Simulation summary

crystal & symmetry & case & functional & result \\
\hline
ScZrS & No. 129 & - & SevenNet-0 (machine-learned potential) & lowest optical phonon frequency at Γ (imaginary shown as negative) 66.15 cm⁻¹ \\
TaCoNiCu & No. 47 & - & r2SCAN & lowest optical phonon frequency at Γ (imaginary shown as negative) 134.3 cm⁻¹ \\
Ti$_2$TaMoNb$_2$C$_6$ & No. 5 & -1.5% biaxial strain parallel to (001) & PBEsol & lowest optical phonon frequency at Γ (imaginary shown as negative) 113.3 cm⁻¹ \\
ordered Hf$_{0.5}$Ti$_{0.5}$O$_2$ & No. 109 & +3.6% uniaxial deformation along [001] & PBEsol & lowest optical phonon frequency at Γ (imaginary shown as negative) -60.11 cm⁻¹ \\
SrNbIr$_2$Al & No. 119 & - & PBEsol & lowest optical phonon frequency at Γ (imaginary shown as negative) 117.5 cm⁻¹; phonon-induced electrical resistivity parallel to the basal plane at 300 K 55.29 μΩ cm; phonon resistivity ρ$_{ph}$ parallel to c at T = 300 K 60.65 μΩ cm; electron-phonon coupling parameter 0.474; 300 K electron mean free path 3.401 nm \\
InSnF$_5$ & No. 71 & +1.5% biaxial strain parallel to (001) & r2SCAN & lowest optical phonon frequency at Γ (imaginary shown as negative) 15.50 cm⁻¹; direction-averaged optical dielectric constant 2.540; isotropically averaged refractive index n(λ → ∞) 1.594 \\
Cd2Mg3S3Se2 & R3m & - & r2SCAN & lowest optical phonon frequency at Γ (imaginary shown as negative) 27.42 cm⁻¹ \\
Ca$_3$AlGa$_2$Si$_2$NbO$_{14}$ & No. 5 & +1% uniaxial deformation along [100] & r2SCAN & lowest optical phonon frequency at Γ (imaginary shown as negative) 58.65 cm⁻¹; direction-averaged optical dielectric constant 3.284; isotropically averaged refractive index n(λ → ∞) 1.812 \\
RbPBr$_6$ & No. 12 & +3% biaxial strain parallel to (001) & LDA & lowest optical phonon frequency at Γ (imaginary shown as negative) 27.91 cm⁻¹ \\
Ni$_2$AuPb & No. 225 & - & LDA & lowest optical phonon frequency at Γ (imaginary shown as negative) 121.1 cm⁻¹ \\
Y$_3$PtNi$_2$ & No. 123 & - & PBEsol & lowest optical phonon frequency at Γ (imaginary shown as negative) 57.78 cm⁻¹ \\
YNiAuZn & No. 160 & - & PBEsol & lowest optical phonon frequency at Γ (imaginary shown as negative) 90.36 cm⁻¹ \\